| Crystal | System | Theory | Remark | Result |
|---|---|---|---|---|
| amorphous InGaZnO4 | Zn atom (bonded to 5 O; 3.68 Å from the defect) at an O vacancy holding one H (charge +1; as H on metal; the missing O was bonded to 3 In and 1 Zn; nearest metals In at 2.1 Å, In at 2.3 Å, In at 2.4 Å, Zn at 2.4 Å and Zn at 3.0 Å) | r2SCAN meta-GGA | such values missed their lab check; a learned potential made the glass | C_Q(⁶⁷Zn) 30.5 MHz; quadrupolar asymmetry 0.65 |
| amorphous In-Ga-Zn oxide (In:Ga:Zn = 3:1:2) | Zn atom (bonded to 4 O; 3.58 Å from the defect) at an O vacancy (charge +2; the missing O was bonded to 1 In and 2 Zn; nearest metals Zn at 2.2 Å, In at 2.6 Å, Zn at 2.9 Å, Zn at 3.2 Å and In at 3.2 Å) | LAK on r2SCAN geometries | such values missed their lab check; a learned potential made the glass | C_Q(⁶⁷Zn) 20.3 MHz |
| amorphous Ga-Zn oxide (Ga:Zn = 1:1) | Zn atom (with a share of the trapped electrons; neighbours O at 1.94, 2.03 and 2.20 Å; nearest metal Ga at 2.57 Å; 1.75 Å from the defect) at an O vacancy (charge 0; the missing O was bonded to 2 Ga and 2 Zn; nearest metals Zn at 1.7 Å, Ga at 1.8 Å, Ga at 1.8 Å, Zn at 2.6 Å and Zn at 3.1 Å) | LAK on r2SCAN geometries | such values missed their lab check; a learned potential made the glass | C_Q(⁶⁷Zn) 20.8 MHz; quadrupolar asymmetry 0.75 |
| non-crystalline In-Zn oxide of metal composition In:Zn = 1:3 | Zn atom (bonded to 4 O at 1.91 to 2.19 Å), pristine, quenched model 4 | r2SCAN meta-GGA | such values missed their lab check; a learned potential made the glass | C_Q(⁶⁷Zn) -26.6 MHz; quadrupolar asymmetry 0.81 |
| amorphous multicomponent oxide with In, Ga and Zn cations in a mole ratio of 1:3:2 | Zn atom (bonded to 4 O at 1.97 to 2.11 Å), pristine, quenched model 4 | HSE06 on r2SCAN geometries | such values missed their lab check; a learned potential made the glass; the sign means little, as η is near 1 | C_Q(⁶⁷Zn) 15.2 MHz |
| amorphous multicomponent oxide with In, Ga and Zn cations in a mole ratio of 1:1:4 | Zn atom (bonded to 4 O; 2.71 Å from the defect) at an O vacancy holding one H (charge -1; as H on metal; the missing O was bonded to 4 Zn; nearest metals Zn at 1.5 Å, Zn at 1.7 Å, In at 2.1 Å, Zn at 2.7 Å and Zn at 3.3 Å) | r2SCAN meta-GGA | such values missed their lab check; a learned potential made the glass; it may ionize in a larger cell; metals trap two of the electrons, and in HSE06 such forms are almost never as stable as charge +1 | C_Q(⁶⁷Zn) 27.9 MHz; quadrupolar asymmetry 0.71 |
| amorphous multicomponent oxide with In, Ga and Zn cations in a mole ratio of 2:2:1 | Zn atom (bonded to 4 O; to 5 O without the defect; 3.77 Å from the defect) at interstitial H (charge -1; as H on metal; nearest metals Ga at 1.6 Å, Ga at 2.4 Å, Zn at 2.5 Å, Zn at 3.0 Å and In at 3.5 Å) | LAK on r2SCAN geometries | such values missed their lab check; a learned potential made the glass; usually not the lowest form at this charge; includes a lasting rearrangement of the glass | C_Q(⁶⁷Zn) 9.2 MHz |
| amorphous multicomponent oxide with In, Ga and Zn cations in a mole ratio of 5:1:6 | Zn atom (bonded to 4 O at 1.96 to 2.06 Å), pristine, quenched model 3 | r2SCAN with semicore states | such values missed their lab check; a learned potential made the glass | C_Q(⁶⁷Zn) 14.7 MHz |
| amorphous multicomponent oxide with In, Ga and Zn cations in a mole ratio of 1:3:6 | Zn atom (bonded to 4 O at 1.88 to 2.12 Å), pristine, quenched model 2 | r2SCAN with semicore states | such values missed their lab check; a learned potential made the glass; the sign means little, as η is near 1 | C_Q(⁶⁷Zn) 28.3 MHz |
| non-crystalline In-Zn oxide of metal composition In:Zn = 1:1 | Zn atom (bonded to 4 O; 3.67 Å from the defect) at an O vacancy (charge 0; the missing O was bonded to 2 In and 1 Zn; nearest metals Zn at 1.7 Å, In at 1.7 Å, In at 2.1 Å, In at 3.2 Å and In at 3.4 Å) | LAK on r2SCAN geometries | such values missed their lab check; a learned potential made the glass | C_Q(⁶⁷Zn) -23.4 MHz |
| amorphous In-Zn oxide (In:Zn = 1:5) | Zn atom (bonded to 4 O; 3.22 Å from the defect) at an O vacancy (charge +2; the missing O was bonded to 4 Zn; nearest metals Zn at 1.9 Å, Zn at 2.0 Å, Zn at 2.1 Å, Zn at 2.5 Å and Zn at 2.9 Å) | HSE06 on r2SCAN geometries | such values missed their lab check; a learned potential made the glass | C_Q(⁶⁷Zn) -17.0 MHz |
| amorphous Ga-Zn oxide (Ga:Zn = 1:5) | Zn atom (bonded to 4 O; 3.84 Å from the defect) (the higher in coupling of 2 such) at an O vacancy holding two H (charge +2; as one H on metal and a hydroxyl; the missing O was bonded to 4 Zn; nearest metals Zn at 2.1 Å, Zn at 2.2 Å, Zn at 2.3 Å, Zn at 2.8 Å and Zn at 3.7 Å) | LAK on r2SCAN geometries | such values missed their lab check; a learned potential made the glass; the sign means little, as η is near 1 | C_Q(⁶⁷Zn) 30.8 MHz |